DFT results

Compound & Symmetry & Theory & Result \\
\hline
Ba3NbSn2O9 & P-3m1, trigonal & SevenNet-0 (machine-learned potential) & elastic stiffness constant C44 71.45 GPa; Hill-averaged Poisson ratio 0.229; longitudinal sound speed in the polycrystalline material 5.501 km/s; speed of sound (shear waves, polycrystal) 3.263 km/s; Debye temperature from elastic constants 436.4 K \\
CaAl2S4 & R-3m, rhombohedral & MACE-MPA-0+D3(BJ) (machine-learned potential) & elastic stiffness constant C44 16.10 GPa; Hill-averaged Poisson ratio 0.272 \\
HgIn4Sb4S & R3m, rhombohedral & SevenNet-0+D3(BJ) (machine-learned potential) & elastic stiffness constant C44 6.52 GPa; Hill-averaged Poisson ratio 0.402; longitudinal sound speed in the polycrystalline material 2.973 km/s; speed of sound (shear waves, polycrystal) 1.204 km/s; Debye temperature from elastic constants 126.0 K \\
Y3PdAg2 & P4/mmm, tetragonal & PET-OMat-S (machine-learned potential) & elastic stiffness constant C44 29.50 GPa; Hill-averaged Poisson ratio 0.367; longitudinal sound speed in the polycrystalline material 3.700 km/s; speed of sound (shear waves, polycrystal) 1.698 km/s; Debye temperature from elastic constants 199.3 K \\
K4TlF5 & I4, tetragonal & PET-MAD-S 1.6 (machine-learned potential) & elastic stiffness constant C44 13.04 GPa; Hill-averaged Poisson ratio 0.281; longitudinal sound speed in the polycrystalline material 3.842 km/s; speed of sound (shear waves, polycrystal) 2.121 km/s; Debye temperature from elastic constants 261.6 K \\
CoSnSi & F-43m, cubic & DFT (LDA) & elastic stiffness constant C44 39.12 GPa; Hill-averaged Poisson ratio 0.353; longitudinal sound speed in the polycrystalline material 5.146 km/s; speed of sound (shear waves, polycrystal) 2.455 km/s; Debye temperature from elastic constants 330.5 K \\
MgMo4AlC2 & P-6m2 & MACE-MPA-0 (machine-learned potential) & elastic stiffness constant C44 73.02 GPa; Hill-averaged Poisson ratio 0.294; longitudinal sound speed in the polycrystalline material 5.930 km/s; speed of sound (shear waves, polycrystal) 3.202 km/s; Debye temperature from elastic constants 443.6 K \\
SrCr2Sb2 & P-3m1, trigonal & PET-OMat-S (machine-learned potential) & elastic stiffness constant C44 23.98 GPa; Hill-averaged Poisson ratio 0.331; longitudinal sound speed in the polycrystalline material 3.583 km/s; speed of sound (shear waves, polycrystal) 1.802 km/s; Debye temperature from elastic constants 197.6 K \\
Sr6ZrSe8 & Fm-3m, cubic & DFT-PBEsol & elastic stiffness constant C44 19.65 GPa; Hill-averaged Poisson ratio 0.241; longitudinal sound speed in the polycrystalline material 4.094 km/s; speed of sound (shear waves, polycrystal) 2.391 km/s; Debye temperature from elastic constants 252.5 K \\
LuHI & R-3m, rhombohedral & rVV10 & elastic stiffness constant C44 8.86 GPa; Hill-averaged Poisson ratio 0.300 \\
MgHg3S2Se2 & R3m, rhombohedral & DFT-PBEsol & elastic stiffness constant C44 13.00 GPa; Hill-averaged Poisson ratio 0.373; longitudinal sound speed in the polycrystalline material 3.323 km/s; speed of sound (shear waves, polycrystal) 1.494 km/s; Debye temperature from elastic constants 168.6 K \\
Ta4Ni3 & P6/mmm, hexagonal & EAM (force field) & elastic stiffness constant C44 15.21 GPa; highest zone-center phonon frequency of the computed cell 337.2 cm^-1; Hill-averaged Poisson ratio 0.375; longitudinal sound speed in the polycrystalline material 3.712 km/s; speed of sound (shear waves, polycrystal) 1.660 km/s; Debye temperature from elastic constants 227.4 K \\
CaCo2SiGe & I4mm & SevenNet-l3i5 (machine-learned potential) & elastic stiffness constant C44 51.51 GPa; Hill-averaged Poisson ratio 0.298; longitudinal sound speed in the polycrystalline material 5.448 km/s; speed of sound (shear waves, polycrystal) 2.922 km/s; Debye temperature from elastic constants 388.6 K \\
Cd4SnSiO8 & I-4, tetragonal & MACE-MPA-0 (machine-learned potential) & elastic stiffness constant C44 23.98 GPa; Hill-averaged Poisson ratio 0.398 \\
Mg2SeBr2 & P-3m1, trigonal & PET-OMAD-S+D3(BJ) (machine-learned potential) & elastic stiffness constant C44 11.98 GPa; Hill-averaged Poisson ratio 0.257 \\
ordered GeAs0.25P0.75 & I4mm, tetragonal & SevenNet-0 (machine-learned potential) & elastic stiffness constant C44 5.01 GPa; highest zone-center phonon frequency of the computed cell 302.1 cm^-1; ΔH_mix relative to GeP (I4mm) and GeAs (I4mm) -1.395 meV per atom; Hill-averaged Poisson ratio 0.375; longitudinal sound speed in the polycrystalline material 4.343 km/s; speed of sound (shear waves, polycrystal) 1.945 km/s \\
HfZrGeN & P-6m2, hexagonal & MACE-MPA-0 (machine-learned potential) & elastic stiffness constant C44 97.87 GPa; Hill-averaged Poisson ratio 0.319; longitudinal sound speed in the polycrystalline material 5.229 km/s; speed of sound (shear waves, polycrystal) 2.697 km/s; Debye temperature from elastic constants 359.7 K \\
ordered NbGa0.5Al1.5 & R-3m, rhombohedral & PET-MAD-S 1.6 (machine-learned potential) & elastic stiffness constant C44 90.82 GPa; Hill-averaged Poisson ratio 0.232; longitudinal sound speed in the polycrystalline material 6.659 km/s; speed of sound (shear waves, polycrystal) 3.933 km/s; Debye temperature from elastic constants 520.4 K \\
Hf2GaBi3 & P-4m2 & PET-MAD-S 1.6 (machine-learned potential) & elastic stiffness constant C44 36.95 GPa; Hill-averaged Poisson ratio 0.279; longitudinal sound speed in the polycrystalline material 3.316 km/s; speed of sound (shear waves, polycrystal) 1.836 km/s; Debye temperature from elastic constants 210.6 K \\
Cs3KS2 & P-4m2 & PET-OMAD-S (machine-learned potential) & elastic stiffness constant C44 1.97 GPa; Hill-averaged Poisson ratio 0.409; longitudinal sound speed in the polycrystalline material 2.581 km/s; speed of sound (shear waves, polycrystal) 1.010 km/s; Debye temperature from elastic constants 99.18 K \\
ordered Rb2Se0.5Te0.5 & R-3m, rhombohedral & PET-OMat-S (machine-learned potential) & elastic stiffness constant C44 6.70 GPa; Hill-averaged Poisson ratio 0.302; longitudinal sound speed in the polycrystalline material 2.578 km/s; speed of sound (shear waves, polycrystal) 1.373 km/s; Debye temperature from elastic constants 125.0 K \\
InGa4P3As2 & I-4m2, tetragonal & GFN1-xTB (tight binding) & elastic stiffness constant C44 34.92 GPa; Hill-averaged Poisson ratio 0.298; HV (empirical estimate) 4.612 GPa; longitudinal sound speed in the polycrystalline material 4.857 km/s; speed of sound (shear waves, polycrystal) 2.607 km/s; Debye temperature from elastic constants 302.5 K \\
hcp Ga & - & DFT-PBEsol & elastic stiffness constant C44 -5.04 GPa \\
CdSnSSe & P-6m2, hexagonal & PET-MAD-S 1.6 (machine-learned potential) & elastic stiffness constant C44 12.10 GPa; Hill-averaged Poisson ratio 0.363; longitudinal sound speed in the polycrystalline material 3.738 km/s; speed of sound (shear waves, polycrystal) 1.731 km/s; Debye temperature from elastic constants 201.6 K \\
InPbO3 & P-31m, trigonal & DFT-PBEsol & elastic stiffness constant C44 8.12 GPa; Hill-averaged Poisson ratio 0.357; longitudinal sound speed in the polycrystalline material 3.611 km/s; speed of sound (shear waves, polycrystal) 1.703 km/s; Debye temperature from elastic constants 215.9 K \\
MgTi2C & R3m & MACE-MPA-0 (machine-learned potential) & elastic stiffness constant C44 34.15 GPa; Hill-averaged Poisson ratio 0.321 \\
TiVC & P4/nmm, tetragonal & MACE-MPA-0 (machine-learned potential) & elastic stiffness constant C44 130.2 GPa; Hill-averaged Poisson ratio 0.254; longitudinal sound speed in the polycrystalline material 8.939 km/s; speed of sound (shear waves, polycrystal) 5.130 km/s; Debye temperature from elastic constants 750.6 K \\
Li2SrPbSb2 & P-3m1 & SevenNet-l3i5 (machine-learned potential) & elastic stiffness constant C44 12.06 GPa; Hill-averaged Poisson ratio 0.322; longitudinal sound speed in the polycrystalline material 2.798 km/s; speed of sound (shear waves, polycrystal) 1.433 km/s; Debye temperature from elastic constants 159.7 K \\
LaPdSn2Si & I4mm, tetragonal & PET-MAD-S 1.6 (machine-learned potential) & elastic stiffness constant C44 32.40 GPa; Hill-averaged Poisson ratio 0.345; longitudinal sound speed in the polycrystalline material 3.909 km/s; speed of sound (shear waves, polycrystal) 1.901 km/s; Debye temperature from elastic constants 224.4 K \\
TaW2ReP4 & P-6m2, hexagonal & PET-OMat-S (machine-learned potential) & elastic stiffness constant C44 164.4 GPa; Hill-averaged Poisson ratio 0.263; longitudinal sound speed in the polycrystalline material 5.693 km/s; speed of sound (shear waves, polycrystal) 3.229 km/s; Debye temperature from elastic constants 435.3 K \\
Ti2NbPd & Fm-3m, cubic & DFT-PBEsol & elastic stiffness constant C44 49.52 GPa; isotropically averaged Drude plasma energy 4.475 eV; mean ρ0 × λ over crystal directions 8.715 10⁻¹⁶ Ω m²; Hill-averaged Poisson ratio 0.334; longitudinal sound speed in the polycrystalline material 5.567 km/s; speed of sound (shear waves, polycrystal) 2.777 km/s \\
ordered InP0.8Sb0.2 & R3m, rhombohedral & MACE-MPA-0 (machine-learned potential) & elastic stiffness constant C44 19.61 GPa; Hill-averaged Poisson ratio 0.329; HV (empirical estimate) 3.445 GPa; longitudinal sound speed in the polycrystalline material 4.322 km/s; speed of sound (shear waves, polycrystal) 2.181 km/s; Debye temperature from elastic constants 238.7 K \\